Computed values

crystal, symmetry, system, method, remark, eigenvalue of the ¹³⁹La hyperfine interaction tensor with the smallest absolute value [MHz], middle eigenvalue of the ¹³⁹La hyperfine interaction tensor (ordered by absolute value) [MHz], ¹³⁹La A-tensor principal component (largest in magnitude) [MHz]
hexagonal La2O3, -, "Cu(La), charge +1, spin 1/2, about C1 symmetry, nucleus: La with 7 O at 2.34 to 2.82 Å, 2.73 Å from the atom with the most spin", HSE06, "a lower, rearranged state exists; the isotropic part lacks core polarization", -10.0, -11.1, -14.2
ordered Hf0.5Zr0.5O2, No. 7, "La(Hf)–Ta(Hf), polar orthorhombic phase, Hf and Zr in alternate (001) planes, charge +1, spin 1/2, about C1 symmetry, nucleus: La with 8 O at 2.29 to 2.96 Å, part of the defect, 2.32 Å from the atom with the most spin", HSE06, "a lower, rearranged state exists; the isotropic part lacks core polarization", 63.8, 64.6, 207
baddeleyite-type HfO2, -, "La(Hf)–Si(Hf), charge 0, spin 1/2, about C1 symmetry, nucleus: La with 7 O at 2.22 to 2.60 Å, part of the defect, 4.41 Å from the atom with the most spin", HSE06, "a lower, rearranged state exists; the isotropic part lacks core polarization", 26.0, 26.4, 55.1